Hg$_2$PoTe(021) (space group Cmmm, #65) | r2SCAN+rVV10 | surface formation energy 0.21 J m⁻²
antiperovskite Fe$_4$N(110) | r2SCAN | surface formation energy 2.13 J m⁻²
TiNb$_2$MoAs$_4$(10-1) (space group Pm, #6) | r2SCAN | surface formation energy 1.36 J m⁻²
Mn2MoO5 (space group I41/amd), (111) surface | r2SCAN+U (remark: perhaps lowered by a distortion) | surface formation energy 0.63 J m⁻²
VFe (space group I4/mcm), (101) surface | PBEsol | surface formation energy 2.70 J m⁻²
MgAlNbWN$_4$(01-11) (space group P3m1, #156) | r2SCAN (remark: may be polar) | surface formation energy 2.46 J m⁻²
La4Cr4O11 (space group Pm), (100) surface | r2SCAN+U | surface formation energy 1.47 J m⁻²
W$_2$Al$_4$Si(20-1) (space group C2/m, #12) | r2SCAN | surface formation energy 1.94 J m⁻²
TiMnGe (space group P-62m), (11-21) surface, no spin | PBEsol | surface formation energy 2.33 J m⁻²
Rb$_2$HfW$_3$O$_{12}$(10-11) (space group R-3m, #166) | r2SCAN+rVV10 (remark: may be polar) | surface formation energy 1.47 J m⁻²
Tl2In2Se3 (space group P21/c), (102) surface | r2SCAN+rVV10 | surface formation energy 0.50 J m⁻²
K$_2$Sn$_2$Se$_3$(011) (space group Pmmn, #59) | r2SCAN+rVV10 (remark: perhaps lowered by a distortion) | surface formation energy 0.20 J m⁻²
NbMnSi(101) (space group Pnma, #62) | r2SCAN | surface formation energy 2.62 J m⁻²
Ag2(NO3)F (space group P-6m2), (10-11) surface | r2SCAN (remark: perhaps lowered by a distortion) | surface formation energy 0.04 J m⁻²
CoNiGe (space group P63/mmc), (11-24) surface | r2SCAN | surface formation energy 1.62 J m⁻²
ScIrZnGa(111) (space group F-43m, #216) | r2SCAN (remark: perhaps lowered by a distortion) | surface formation energy 1.21 J m⁻²